First-principles data

Task: estimate the rev-vdW-DF2 result for a bilayer of WSSe (S-W-Se from the bottom) on MoSe2 midway between AbA BcB and AbA CaC stacking (sites labeled bottom to top, uppercase for anions and lowercase for cations, strained to the same lattice parameter) (remark: not checked against measurements; sensitive to the choice of valence shells).
Answer: ΔE relative to AbA BcB stacking 19.95 meV per unit cell and perpendicular distance between facing atomic planes of neighbouring layers 3.203 Å

Task: estimate the optB86b-vdW result for a bilayer of H-MoSTe (S-Mo-Te from the bottom) on WSe2 midway between AbA BcB and AbA CaC stacking (sites labeled bottom to top, uppercase for anions and lowercase for cations, strained to the same lattice parameter) (remark: not checked against measurements; sensitive to the choice of valence shells).
Answer: ΔE relative to AbA BcB stacking 22.57 meV per unit cell and perpendicular distance between facing atomic planes of neighbouring layers 3.168 Å

Q: What does optB86b-vdW give for 2L WSe2 (parallel, AbA/AbA) (atomic planes listed from the bottom, A/B/C for anions and a/b/c for cations) (remark: not checked against measurements; sensitive to the choice of valence shells)?
A: The ΔE relative to AbA BcB stacking is 71.20 meV per unit cell and the perpendicular distance between facing atomic planes of neighbouring layers is 3.800 Å.

Q: What does rev-vdW-DF2 in Quantum ESPRESSO on VASP's geometries give for a parallel bilayer of MoS2 midway between AbA BcB and AbA CaC stacking (sites lettered from the bottom, anions in capitals) (remark: not checked against measurements; sensitive to the choice of valence shells)?
A: The ΔE relative to AbA BcB stacking is 15.75 meV per unit cell.